First-principles data

InGaPSb (R3m, rhombohedral) by PET-MAD-S 1.6 (machine-learned potential) (remark: without LO-TO splitting) -> top zone-centre optical mode 330 cm-1
Zn2Li (P6/mmm, hexagonal) by r²SCAN (remark: without LO-TO splitting) -> top zone-centre optical mode 303 cm-1